- CH3C(C)CH* → CH3CC* + CH* on Al-terminated γ-TiAl(110): rev-vdW-DF2 (remark: this method missed its lab check) energy barrier for the surface reaction from the adsorbed initial state 0.47 eV
- amorphous In-Ga-Zn oxide (In:Ga:Zn = 5:1:3), In atom (bonded to 5 O; 3.83 Å from the defect) at an O vacancy (charge +2; the missing O was bonded to 1 Ga and 2 Zn; nearest metals Zn at 2.4 Å, Zn at 2.5 Å, Ga at 2.7 Å, In at 2.9 Å and Ga at 3.4 Å): LAK on r2SCAN geometries (remark: such values missed their lab check, which had only other elements; a learned potential made the glass; the sign means little, as η is near 1) indium-115 quadrupolar coupling C_Q -233 MHz
- Ru(0001) with 8.9 F/nm² on the terrace, etch step *RuF4 + *F → RuF5(g) (the Ru is an adatom, and takes F from the terrace), surface unit cell of 1.01 nm²: rev-vdW-DF2//r2SCAN+rVV10 (remark: not checked against measurements; the open-shell product is less sure) effective barrier including desorption, defined as the largest rise from any state to a later state 3.22 eV
- the reaction Al(CH2CHCH2)I* → Al(CH2CHCH2)* + I* on Al/Ni-terminated NiAl(110): harmonic transition-state theory on rev-vdW-DF2 (remark: this method missed its lab check on barriers; only an estimate, as no saddle converged) lg(k_fwd/s⁻¹) at 200 °C 11.7, lg(k_fwd/s⁻¹) at 300 °C 11.9, lg(k_fwd/s⁻¹) at 400 °C 12.1, common logarithm of the rate constant of the back reaction in s⁻¹ per site, at 300 °C and unit coverages 11.3